Calculated properties

According to hybrid DFT (HSE06), a C dangling bond (backed by three Si) with added SH near the interface of SiO2 on the polar faces of 4H-SiC (0.9 Å into the 4H-SiC from interface 2, the C face, (000-1), of 4H-SiC against SiO2) (remark: one site in one model; this method missed its lab check) has a one third of the trace of the 33S hyperfine tensor A, atom with the most spin, charge state +1 of 40.3 MHz. According to PW6B95-D3(BJ)//ωB97X-D3(BJ), the MoBr<sub>4</sub>···Si<sub>2</sub>H<sub>6</sub> precursor complex on the gas-phase silylation pathway to Mo(SiH<sub>3</sub>)Br<sub>3</sub> + SiH<sub>3</sub>Br (triplet) (remark: not checked against measurements) has an enthalpy change from the free reactants at 298 K of -16.7 kJ mol⁻¹. At the HSE06 ΔSCF on r²SCAN geometries level, an O atom (of a hydroxyl; neighbours In at 2.13 Å (which has 4 O), In at 2.39 Å (6 O), In at 2.57 Å (6 O); H at 0.968 Å; 0.97 Å from the defect) at interstitial H (charge +1; as a hydroxyl; nearest metals In at 2.6 Å, In at 2.8 Å, In at 2.8 Å, In at 3.0 Å and Ga at 3.1 Å) in amorphous In-Ga-Zn oxide (In:Ga:Zn = 2:1:1) (remark: a learned potential made the glass; without the cell's charged background, about 0.2 eV higher per unit of positive charge) shows an O 1s BE shift vs. mean O BE of the defect-free film of 1.94 eV. At the DLPNO-CCSD(T)/CBS//B3LYP-D4 plus ωB97M-V/SMD solvation level, the aqueous oxidation of the Si-C bond of Si(OH)3-CH3 (a cluster model of a low-k organosilicate) by H2O2 (3 further explicit waters, etchant at 1 mol/L, multistep oxidation) (remark: this method missed its lab check; in ωB97M-V/SMD it lies below a neighboring minimum, so is no barrier from that side) shows a Gibbs free energy of the first transition state (Si-O bond formation and 2 H transfers) relative to the separated reactants at 25 °C of 108.4 kJ mol⁻¹. At the DFT (r2SCAN) level, a Zn atom (bonded to 3 O and 2 H; to 4 O without the defect; 1.83 Å from the defect) at an O vacancy holding two H (charge 0; as two H on metals; the missing O was bonded to 2 Ga and 1 Zn; nearest metals Zn at 1.8 Å, Ga at 2.0 Å, Ga at 2.2 Å, In at 3.6 Å and Zn at 3.7 Å) in amorphous InGaZnO4 (cooled at 270 K/ps) (remark: such values missed their lab check; a learned potential made the glass; includes a lasting rearrangement of the glass) shows a ⁶⁷Zn quadrupole coupling C_Q (eQV_zz/h) of -27.5 MHz and an EFG tensor asymmetry of 0.33. At the PBEsol (partly with r²SCAN force constants) + T-matrix and Boltzmann transport level, Y on Si's site in beta-Si3N4 (P63/m) (charge -1, no free-carrier scattering, 1e20 defects/cm³, averaged over directions) (remark: the same calculation in r2SCAN missed its lab check on dopants that give free carriers; the defect's scattering is probably a little low; this method makes the pure crystal's conductivity far too high) shows a 1/κ<sub>defective</sub> − 1/κ<sub>pristine</sub> at 300 K of 15 m K/kW. According to harmonic transition-state theory on rev-vdW-DF2, the step SiH<sub>4</sub>* + Br* → SiH<sub>3</sub>* + HBr* on TaSi<sub>2</sub>(10-12) with Si termination (remark: this method missed its lab check on barriers; only an estimate, as no saddle converged) has a log10 of the forward rate constant in s⁻¹ at 200 °C, per site at unit coverages of -2.2, a log10 of the forward rate constant in s⁻¹ at 300 °C, per site at unit coverages of 0.6, a log10 of the forward rate constant in s⁻¹ at 400 °C, per site at unit coverages of 2.6 and a log10 of the backward rate constant in site⁻¹ s⁻¹ at 300 °C and unit coverages of 8.9. At the RPBE//rev-vdW-DF2 level, C<sub>2</sub>H<sub>4</sub>* on Si-terminated t-WSi<sub>2</sub>(112) (remark: the same calculation in rev-vdW-DF2 missed its lab check on binding energies) shows a ΔG of adsorption at 200 °C and a pressure of 10 Pa, harmonic adsorbate model of 0.50 eV, a ΔG of adsorption at 300 °C and a pressure of 10 Pa, harmonic adsorbate model of 0.76 eV and a ΔG of adsorption at 400 °C and a pressure of 10 Pa, harmonic adsorbate model of 1.01 eV.